Computed values

Q: What does r²SCAN and r²SCAN+rVV10 give for zirconium molybdate (#164)?
A: The highest LO frequency of the IR-active modes is 1017 1/cm.

Q: What does r²SCAN+U+rVV10 and HSE06 give for CrI3 (R-3)?
A: The highest LO frequency of the IR-active modes is 256 1/cm.

Task: estimate the r2SCAN result for La2 S5 Zr1 (#62).
Answer: wavenumber of the most intense infrared band 193 1/cm, integrated intensity of the strongest infrared absorption band 726 km/mol, total IR intensity 4784 km/mol and highest LO frequency of the IR-active modes 342 1/cm

Task: estimate the r2SCAN result for Cl1 F1 O7 Pb2 Se2 Ti1 (#4).
Answer: powder d_eff 1.62 pm/V, maximum second-order NLO coefficient d for co-polarized fundamental and SH waves 2.82 pm/V and Miller δ 0.047 pm/V

Q: What does HSE06 with spin–orbit coupling give for holes in MgSiO3 (Pbcn)?
A: The max. power factor/τ (T = 300 K) is 8.1 ×10¹⁰ W/(m K² s), the max. power factor/τ (T = 600 K) is 11 ×10¹⁰ W/(m K² s) and the max. power factor/τ (T = 900 K) is 11 ×10¹⁰ W/(m K² s).

Task: estimate the r2SCAN result for indium nitrate (#9).
Answer: maximum phonon frequency 1551 1/cm, maximum ω_LO(Γ) 1551 1/cm, DOS-weighted average phonon frequency ω_av 565 1/cm, Debye temperature from the mean lattice vibrational frequency 1083 K, width of the widest forbidden frequency range between phonon bands 347 1/cm and vibrational zero-point energy 105.0 meV per atom

Q: What does HSE06 with spin–orbit coupling give for free carriers (electrons) in B2 S4 Sn1 (#66)?
A: The S at carrier concentration 1e+18 cm⁻³ and T = 600 K is -677 μV K⁻¹, the S at carrier concentration 1e+19 cm⁻³ and T = 600 K is -480 μV K⁻¹, the S at carrier concentration 1e+20 cm⁻³ and T = 600 K is -288 μV K⁻¹ and the S at carrier concentration 1e+21 cm⁻³ and T = 600 K is -122 μV K⁻¹.

Task: estimate the r²SCAN+U result for chromium arsenate (#74).
Answer: Cr rms displacement from equilibrium along a, ⟨u_a²⟩^(1/2), at 298 K 0.063 angstrom, root-mean-square displacement of chromium atoms along b at 298 K 0.058 angstrom, rms displacement of Cr along c at 298 K 0.063 angstrom, As rms displacement from equilibrium along a, ⟨u_a²⟩^(1/2), at 298 K 0.069 angstrom, root-mean-square displacement of arsenic atoms along b at 298 K 0.058 angstrom and rms displacement of As along c at 298 K 0.061 angstrom

Task: estimate the r2SCAN result for Fe5SiB2 (I4/mcm) (at 600 K).
Answer: median mean free path of heat-carrying phonons 22 nm, thermal-conductivity-weighted median phonon group velocity 3.7 km/s and τ_median of heat-conducting phonons 6.1 ps

Task: estimate the r²SCAN+rVV10 result for Sr2ZnSbP (Cmc21) (at 300 K).
Answer: frequency at which the normalised accumulated lattice thermal conductivity reaches 50% 43 1/cm and frequency at which the normalised accumulated lattice thermal conductivity reaches 90% 107 1/cm

Task: estimate the r2SCAN result for Al5 In3 O12 (#230) (300 K).
Answer: cubic anharmonicity of the forces at classical thermal amplitudes as a percentage of the harmonic term 13, four-phonon percentage of the total scattering rate of heat-carrying phonons 6 and percentage of κ_lat carried by phonon coherences 41

Task: estimate the r²SCAN+U result for Ga1 La2 Ni1 O6 (#14) (remark: without LO-TO splitting).
Answer: ω_max(Γ) 674 1/cm

Task: estimate the r²SCAN and r²SCAN+rVV10 result for C7H3KN2O6 (#15).
Answer: static k value 4.2

Q: What does r2SCAN give for Cd1 Se4 Zn3 (#38)?
A: The average static dielectric constant is 9.6, the mean energy ⟨ħω⟩ of the polar phonon modes is 29 meV and the average phonon energy is 18 meV.

Q: What does r²SCAN with spin–orbit coupling give for sulvanite Cu3NbSe4 (P-43m)?
A: The intrinsic S at T = 900 K (DOS scattering model) is 205 μV K⁻¹.

Task: estimate the r2SCAN result for Ti2Se (Pnma) (at 300 K) (remark: metallic, and in good metals electrons carry most of the heat; the lattice part leaves out scattering by electrons, so may be too high).
Answer: lattice thermal conductivity κ_L in the a direction 5.5 W m-1 K-1, phonon thermal conductivity along b 11 W m-1 K-1 and lattice part of the thermal conductivity along c 7.2 W m-1 K-1

Task: estimate the r2SCAN result for Cu2CdSiTeSe3 (Cm).
Answer: highest thickness-shear piezoelectric coupling K² 0.6 %, highest e_31,f under substrate clamping 0.16 C m⁻² and largest energy harvesting figure of merit e_31,f²/ε 0.2 GPa

Q: What does r²SCAN+U give for yavapaiite (potassium iron(III) sulfate)?
A: The ΔE_hull is 0.0 meV per atom and the ρ is 2.88 g/cc.
When it is measured, the density is 2.92 g/cm³ (yavapaiite, calculated from unit cell, X-ray).

Task: estimate the HSE06 result for the Ti 2p3/2 core level of La4Ti3O12 (R-3).
Answer: binding energy with respect to the top of the valence band 454.95 eV

Task: estimate the r²SCAN+U result for iron(II) dithionate (#2).
Answer: O rms displacement from equilibrium along a, ⟨u_a²⟩^(1/2), at 298 K 0.132 angstrom, root-mean-square displacement of oxygen atoms along b at 298 K 0.128 angstrom and rms displacement of O along c at 298 K 0.131 angstrom

Task: estimate the r²SCAN with spin–orbit coupling result for free carriers (electrons) in Hg1 Mg1 Se2 (#160) (remark: The undoped crystal's own electrons and holes change the coefficient by 10 μV/K or more up to 10¹⁸ per cm³ at 900 K, and the second set's often at heavier doping and lower temperature too. Those values hang on the gap, and on giving electrons and holes the same relaxation time. r2SCAN usually makes a gap too narrow. HSE06 gives these bands a gap of 1.00 eV).
Answer: max. power factor/τ (T = 300 K) 1.1 ×10¹⁰ W/(m K² s), max. power factor/τ (T = 600 K) 3.1 ×10¹⁰ W/(m K² s) and max. power factor/τ (T = 900 K) 5.7 ×10¹⁰ W/(m K² s)

Q: What does r²SCAN with spin–orbit coupling give for HgPdP2O7 (C2/c) (remark: The undoped crystal's own electrons and holes change the coefficient by 10 μV/K or more up to 10¹⁸ per cm³ at 900 K, and the second set's often at heavier doping and lower temperature too. Those values hang on the gap, and on giving electrons and holes the same relaxation time. r2SCAN usually makes a gap too narrow. HSE06 gives these bands a gap of 3.38 eV; The holes are so heavy that they may hop rather than move in bands, which the calculation assumes)?
A: The intrinsic conductivity per unit relaxation time (σ/τ) at T = 900 K is 0.00038 ×10¹⁸ per Ω m s.

Task: estimate the r2SCAN result for Ge1 Ir2 Mg4 Si1 (#187).
Answer: a-axis resistivity at 300 K 7.1 μΩ-cm and c-axis resistivity at 300 K 240 μΩ-cm

Q: What does r2SCAN give for Al1 Bi1 O6 Pt1 (#163) (600 K)?
A: The frequency at which the normalised accumulated lattice thermal conductivity reaches 50% is 73 1/cm and the frequency at which the normalised accumulated lattice thermal conductivity reaches 90% is 140 1/cm.

Q: What does r²SCAN+U and HSE06 give for Fe1 Mg1 O14 P4 V1 (#1)?
A: The static k value is 7.4.

Task: estimate the r2SCAN result for SrMgPd (Pnma).
Answer: Drude plasma frequency 4.0 eV, Fermi-surface rms of the electron group velocity 0.62 ×10⁶ m/s, electronic density of states N(E_F) for both spin directions 0.40 per eV per atom, total e–ph coupling constant 0.19, transport EPC parameter 0.19 and median phonon energy weighted by α_tr²F(ω)/ω 11 meV

Task: estimate the PBEsol with spin–orbit coupling result for 1T-silicon ditelluride (#164).
Answer: superconducting gap Δ 0.49 meV, relative spread of SC gap values 29 %, superconducting London penetration depth 69 nm, coherence length in the superconducting state 140 nm, electronic specific heat coefficient γ including electron-phonon enhancement 5.7 mJ/(K² mol of formula units) and electronic density of states N(E_F) for both spin directions 0.45 per eV per atom

Q: What does HSE06 with spin–orbit coupling give for holes in the valence band of Ca1 O5 Ti2 (#5) (remark: The holes are so heavy that they may hop rather than move in bands, which the calculation assumes)?
A: The S at carrier concentration 1e+18 cm⁻³ and T = 900 K is 761 μV K⁻¹, the S at carrier concentration 1e+19 cm⁻³ and T = 900 K is 563 μV K⁻¹, the S at carrier concentration 1e+20 cm⁻³ and T = 900 K is 363 μV K⁻¹ and the S at carrier concentration 1e+21 cm⁻³ and T = 900 K is 156 μV K⁻¹.

Q: What does HSE06 with spin–orbit coupling give for holes in the valence band of barium gallate (#9) (remark: The holes are so heavy that they may hop rather than move in bands, which the calculation assumes)?
A: The max. power factor/τ (T = 300 K) is 9.9 ×10¹⁰ W/(m K² s), the max. power factor/τ (T = 600 K) is 12 ×10¹⁰ W/(m K² s) and the max. power factor/τ (T = 900 K) is 12 ×10¹⁰ W/(m K² s).

Task: estimate the r2SCAN result for Ge1 O8 Si3 (#154) (300 K).
Answer: κ_L 4.5 W m-1 K-1, phonon thermal conductivity of the isotopically pure crystal 4.5 W m-1 K-1, κ_lat (grain size 100 nm) 3.1 W m-1 K-1, lattice thermal diffusivity (D_lat) 2.3 mm²/s, isochoric volumetric heat capacity 1.99 MJ/(m³ K) and heat-capacity-weighted phonon–phonon linewidth in per cent of frequency 1.7

Task: estimate the r2SCAN result for Ba2 O7 Sn2 Sr1 (#139).
Answer: atomic volume 15.1 Å³/atom

Q: What does r²SCAN with spin–orbit coupling give for holes in the valence band of Ba2 F2 Te1 (#139)?
A: The highest power factor normalised by the relaxation time at 300 K with a Seebeck coefficient of magnitude no less than 100 microvolts per K is 8.0 ×10¹⁰ W/(m K² s).